Simulation summary

amorphous InGaZnO4 surface with OH at an areal density of 6.9 nm⁻², surface Zn atom (bonded to 4 O; 1.8 Å below the surface's top heavy atom; one of 2 alike) by r²SCAN ΔSCF on r²SCAN+rVV10 geometries (remark: its lab check passed, but had no case like this; one small patch, and a learned potential made the glass; the surface is metastable, as it has a lower form; its calibration, in a metal, may not carry over) → core-level Zn 2p3/2 binding energy (from the vacuum level, calibrated to one measured line) 1026.25 eV